Ni₂Mn₃ (P4/mmm)
functional: LDA
remark: doubtful: it includes the strain energy of another functional's geometry
enthalpy of formation: 0.23 eV per atom

CuPd₂As (Fm-3m), point defect Au_Cu, 1 in 8
functional: HSE06
electronic density of states near the Fermi level (within about 0.4 eV): 0.316 states/eV per atom

NiCoGe, thin (10-10)-oriented layer, about 11 Å thick (on the ordered crystal's own axes), with Ru for the outermost Co
functional: r2SCAN
remark: doubtful
work function Φ: 4.84 eV

PbSe (lead selenide) (P6₃/mmc), (10-10) face, 3.6 Å film
functional: PBEsol
work function Φ: 4.39 eV

Zn₂AuLa (Cmcm)
functional: r²SCAN+D3(BJ)-ATM
remark: doubtful: it includes the strain energy of another functional's geometry
enthalpy of formation: -0.57 eV per atom

Zn₃CaGe₂ (100) surface (C2/m), 7.2 Å film
functional: HSE12s
electronic density of states near the Fermi level (within about 0.2 eV): 0.217 states/eV per atom

NbVMoSi (Ama2)
functional: PBEsol+DMFT
maximum long-time d-shell magnetic moment in the paramagnetic phase: 0.193 μB
max. d-shell μ_inst: 1.856 μB
m*/m_band: 1.181

Ca2Pd6Ge3 (P-62m), (10-10) surface, 6.3 Å film
functional: PBEsol
electronic density of states near the Fermi level (within about 0.2 eV): 0.490 states/eV per atom

beta-molybdenum diboride (R-3m), point defect Hf_Mo, 1 in 8
functional: HSE06
ΔE_sub: -0.74 eV

TeSe₅ (C2)
functional: PBEsol
lowest q = 0 optical phonon frequency ν_opt (minus sign if imaginary): 60.69 cm-1

Hf2RhNiCu2Al2 (P-4m2), Pd substituting for Rh, 1 in 4
functional: PBEsol
electronic density of states near the Fermi level (within about 0.4 eV): 0.490 states/eV per atom

CdZnO2 (Pna21), (100) surface, 8.8 Å film
functional: r2SCAN
valence band maximum below the vacuum level: 5.63 eV

Zr6VGa2, (10-10) film, about 13 Å thick (on the ordered crystal's own axes), with In for the outermost Ga
functional: PBEsol
avg. NN distance rNN: 2.773 Å
height difference Δz between the highest and lowest atoms: 11.45 Å
nearest-neighbour distance from a substitution site to the rest of the slab: 2.928 Å

ordered Hf₀.₂₅Ti₀.₇₅NiSi (P-43m), point defect Ni_Si⁰ (site 2 of 2), 24-atom cell
functional: vdW-DF-C09
net spin magnetic moment per cell: 0.002 μB
largest single-site spin moment (m_max): 0.001 μB

SnCd₂Pb₂Se₅ (C2/m)
functional: LDA
computed largest gap near EF: 0.383 eV
computed energy gap between occupied and unoccupied states: 0.383 eV

Y2CdSe4 (I41/amd)
functional: PBEsol
a-axis lattice constant: 8.215 Å
c-axis length: 11.60 Å